Simulation summary

formula; symmetry; case; functional; remark; result
Ge_i in amorphous AlN; -; total charge +4, EF halfway between the band edges, sample mean over cells with the metal at each cell's lowest-energy site; r2SCAN+rVV10 on r2SCAN geometries; "not checked against measurements; a learned potential made the glass"; "E_sol (ref. bulk Ge) 4.98 eV; solution energy with a gas-phase Ge atom as reference 0.92 eV"
Al(N(CH3)2)2(EtCp) adsorbed on Al-terminated NiAl(100); -; -; rev-vdW-DF2; "an adsorbate's ring lies on the surface, and has nearly left its metal; some starts fell apart, so it may be short-lived"; "d_Al–N of the adsorbed species 1.98 Å; longest C–N bond in the adsorbed species 1.49 Å"
boron interstitial in the subsurface region of Rh(110); -; B coverage of 1.6 atoms/nm², most favorable site 2.15 to 4.3 Å beneath the surface; BEEF-vdW on rescaled rev-vdW-DF2 geometries; the same calculation in rev-vdW-DF2 missed its lab check on pure metals; "ΔE_abs for BH3(g) → B(abs) + 3/2 H2(g) (negative if exothermic) -1.04 eV; energy difference ΔE with respect to B at the surface adsorption site 0.50 eV"
cubic Ag; Fm-3m; Ag-site In impurity at the edge dislocation (b = 1/2⟨110⟩), b = 1/2⟨110⟩, line direction ⟨112⟩, slip plane (111), defect spacing of 9.9 Å along the line; PBEsol; -; "nearest-neighbor distance of In at the dislocation core 2.81 Å; Löwdin charge on In at the dislocation core -1.24 e; distance of the lowest-energy site from the dislocation core centre 4.8 Å; excess Voronoi volume of the lowest-energy site, evaluated in the undecorated dislocation core 5.6 %"